| compound | case | functional | remark | result |
|---|---|---|---|---|
| a-InGaZnO4 | O atom (bonded to 1 In, 1 Ga and 1 Zn at 1.88 to 2.13 Å), defect-free, quenched sample 7 | r²SCAN with semicore states | such values missed their lab check; a learned potential made the glass | oxygen-17 quadrupolar coupling C_Q 4.28 MHz |
| OH-terminated amorphous SiO2 (4.1 OH nm⁻²) | full inhibitor layer of 3-hexyne (bound by hexyne + H* → C6H11*), 1.45 nm² cell, 3.4 molecules per nm² | rev-vdW-DF2//r²SCAN+rVV10 | r2SCAN+rVV10 missed its lab check on layers' densities and losses; one patch of a glass that a learned potential made; the slab has a lower form; this layer may not form | reaction energy per molecule, averaged over the layer -1.37 eV |